r²SCAN+rVV10 gives the (10-10) CoNi2Cu2 surface (space group P-3m1) (8.6 Å slab) a calculated E_gap of 0.00 eV.
PBEsol+SOC predicts that La2AlSi (space group Amm2) (remark: without LO-TO splitting) has a highest phonon wavenumber at q = 0 (without LO–TO splitting) of 341 cm-1.
DFT-PBEsol predicts that the (100) surface of Pb6S5Te (space group C2/m) (10.4 Å film) has a calculated minimum direct energy gap of 0.759 eV.
GAM gives the (0 1 0) RbCl2F surface (space group Cm) (6.9 Å slab) an electron affinity χ of 3.44 eV.
DFT-PBEsol gives MgZrRh (space group P4/nmm) a C33 of 98.76 GPa, a C44 of 67.68 GPa, a ν (Hill average) of 0.244, a vL (polycrystal) of 4.905 km s⁻¹, a transverse wave speed cT in a polycrystalline solid of 2.855 km s⁻¹ and an elastic-constant Debye temperature TD of 360.8 K.
DD-RSH-CAM predicts that SrSnO3 (space group Imma) has a calculated widest gap in the density of states around EF of 4.924 eV and a calculated highest occupied to lowest unoccupied eigenvalue gap of 4.924 eV. Measurements on SrSnO3 (perovskite, Pnma) find an optical gap of 4.06 eV.
DFT-PBEsol gives a (001) film of Ca2PtAs2 (about 10 Å thick (on the ordered crystal's own axes), with Bi for the outermost As) a density of states within about 0.2 eV of the Fermi energy of 0.459 states/eV per atom.
v2-sregTM predicts that the (1 0 0) CaRuIrSi2 surface (space group I-4m2) (6.2 Å slab) has a work function Φ of 4.32 eV.
DFT-HSE06 gives LuPd2Si2 (space group I4/mmm) a density of states within about 0.4 eV of the Fermi energy of 0.360 states/eV per atom.
DFT-PBEsol gives Sr2Rh4ZnSn3 (space group P-4m2) a density of states within about 0.4 eV of the Fermi energy of 0.471 states/eV per atom, a modulus of rigidity (Hill average) of 31.33 GPa, a Young's modulus (Voigt–Reuss–Hill average) of 85.33 GPa, a C11 of 142.0 GPa, a C12 of 66.34 GPa and a C13 of 92.80 GPa.
DFT-PBEsol predicts that Mg2Eu (space group P63/mmc) has a density of states within about 0.4 eV of the Fermi energy of 2.051 states/eV per atom, a degree of spin polarisation around EF of 65.00 % and a largest local spin magnetic moment μ_spin of 6.998 Bohr magnetons.
optB88-vdW gives W substituting for Ta in K3ScTa2O9 (space group P-3m1) (1 in 6) (remark: doubtful: it includes the strain energy of another functional's geometry) a ΔE_sub of 0.39 eV.
DFT-HSE06 predicts that Pt_Cu in TiNiCuZn (space group F-43m) (sublattice concentration 1/8) has a density of states within about 0.4 eV of the Fermi energy of 0.500 states/eV per atom.
DFT-PBEsol predicts that the (0 0 1) Au5Cu2 surface (space group C2/c) (10.8 Å slab) (remark: doubtful: the cells may differ in a second way, such as a distortion that only some of them made, so their differences needn't come from the stated change) has a work function Φ of 5.07 eV.
DFT-r2SCAN gives In_Pd (site 3 of 3) in YPd6Cu6 (space group C2/m) (sublattice concentration 1/12) a ΔE_sub of -0.19 eV.
PET-OMat-S (machine-learned potential) gives Sc4ZrNi5 (space group P4/mmm) a V/N of 16.0 Å³/atom.
DFT-PBEsol predicts that As_Au in gold (space group Im-3m) (sublattice concentration 1/32) has a density of states within about 0.4 eV of the Fermi energy of 0.305 states/eV per atom.
DFT-r2SCAN predicts that Ag_Pt in MnPtGe (space group P-6m2) (sublattice concentration 1/12) has a density of states within about 0.4 eV of the Fermi energy of 0.380 states/eV per atom, a degree of spin polarisation around EF of -22.00 % and a largest local spin magnetic moment μ_spin of 4.154 Bohr magnetons.
DFT-r2SCAN predicts that Au_Cu (site 5 of 5) in PtCu5 (space group Cm) (sublattice concentration 1/30) has a density of states within about 0.4 eV of the Fermi energy of 0.360 states/eV per atom.
rVV10 predicts that a sheet of palladium tetrafluoride (space group Cmce) (3L) has a density of states within about 0.2 eV of the Fermi energy of 0.724 states/eV per atom.
DFT-r2SCAN gives the (0 0 1) IrRh8 surface (space group I4/mmm) (5.7 Å slab) a density of states within about 0.2 eV of the Fermi energy of 1.415 states/eV per atom.
DFT-r2SCAN gives the (1 1 0) La5Ag4Cu surface (space group P4/mmm) (10.4 Å slab) a density of states within about 0.2 eV of the Fermi energy of 0.992 states/eV per atom.
DFT-HSE06 gives TaNb2Ru5 (space group Pbam) (remark: doubtful: it includes the strain energy of another functional's geometry) a ΔHf of -0.47 eV per atom.
r²SCAN+rVV10 predicts that Ag_Hg in Mg3HgZn2Te6 (space group P3m1) (sublattice concentration 1/4) (remark: doubtful: the moment doesn't fit the electron count, so bands are partly filled on this k-mesh) has a net magnetic moment of the simulation cell (spin only) of 0.556 Bohr magnetons and a largest local spin magnetic moment μ_spin of 0.089 Bohr magnetons.